DFT results

r2SCAN meta-GGA run on monoclinic YAm5N6 (C2/m, monoclinic) finished: magnetisation = 1.88 T, spin polarisation at Fermi level = 100 %
r²SCAN+U run on orthorhombic NiRhO4 (Cmmm, orthorhombic) finished: resistivity times mean free path along worst axis = 28.7 ×10⁻¹⁶ Ω m², spin polarisation of current = 22 %
r2SCAN meta-GGA run on orthorhombic SrGa (Cmcm, orthorhombic) finished: nearest neighbours (Ga–Ga) = 2.59 Å, nearest neighbours (Sr–Ga) = 3.36 Å
HSE06 hybrid DFT run on tetragonal AgGaSiSe4 (I-4, tetragonal) finished: theoretical least direct gap = 2.87 eV, theoretical band gap with spin-orbit coupling = 2.64 eV [measured: AgGaSiSe4 (orthorhombic): band gap 2.63 eV]